Within r2SCAN on r2SCAN+rVV10 geometries, a surface Rh atom (bonded to 9 Rh, and to C of the adsorbate; 0.1 Å above the adsorbate-free surface's top heavy atom; one of 2 alike) beside intact adsorbed Pt(MeCp)Me3 on Rh(111) (clean surface) (coverage = 1.01/nm2) (remark: partly dissociated, with a bond stretched by over 18%) is found to have a Bader effective charge of rhodium in the ground state of 0.04 e and a Bader charge on core-ionised Rh, counting the hole's positive charge of -0.09 e. Rh interstitial in a-Zr₂Al₂O₇ (net charge 0, mean of per-cell minimum-energy sites) was studied in DFT (r2SCAN) (remark: a learned potential made the glass), where its q_Bader(Rh) equals 0.22 e and its net spin magnetization equals 1 Bohr magnetons. Rh diffusion via vacancies in tungsten monocarbide in P-6m2, #187 (W-site substitutional–vacancy pair, vacancy also on the W site) was studied in DFT (r2SCAN), where its QB(Rh, TS) from Bader charge analysis equals 0.34 e, its Rh magnetic moment at the saddle point equals 0 Bohr magnetons, its V_rel (saddle point) equals -0.5 Å³, its closest Rh-C contact in the saddle-point configuration equals 2.20 angstrom and its closest Rh-W contact in the saddle-point configuration equals 2.82 angstrom. Rh diffusion via vacancies in divanadium nitride in P-31m, #162 (replacing vanadium, with a vanadium-site vacancy as its partner) was studied in DFT (r2SCAN), where its QB(Rh, TS) from Bader charge analysis equals -0.36 e, its Rh magnetic moment at the saddle point equals 0 Bohr magnetons, its V_rel (saddle point) equals 0.4 Å³, its closest Rh-N contact in the saddle-point configuration equals 2.03 angstrom and its closest Rh-V contact in the saddle-point configuration equals 2.63 angstrom.